[LAK on r2SCAN geometries] amorphous InGaZnO4 of low density (4.75 g/cm³), O atom (bonded to 1 In, 1 Ga and 1 Zn at 1.85 to 2.07 Å), defect-free, quenched sample 4 (remark: such values missed their lab check; a learned potential made the glass): quadrupole coupling C_Q of ¹⁷O = 3.38 MHz